compound, space group, case, theory, remark, "κL (300 K, defect mass perturbation only) [W/m-K]", LTC at 300 K with the defect modelled solely by changes in interatomic force constants [W/m-K]
3C-SiC, F-43m, "Mo on Si's site, neutral, 2 unpaired electrons, 1e20 defects/cm³", PBEsol (partly with r²SCAN force constants) + T-matrix and Boltzmann transport, "the same calculation in r2SCAN missed its lab check; leaves out scattering by the defect's spin or reorientation; may not be converged in the phonon mesh; from a small supercell, whose images affect the defect strongly", 213, 279